DFT results

Within DFT (PBEsol), a (11-20)-cut slab of NbSiC2 (about 8 Å thick, with Ti for the outermost Nb) is found to have a density of states at the Fermi level of 0.447 states/eV per atom.
AlBP2 (010) in Cm, No. 8 (5.0 Å film) was studied in DFT (PBE), where its density of states at the Fermi level equals 0.246 states/eV per atom.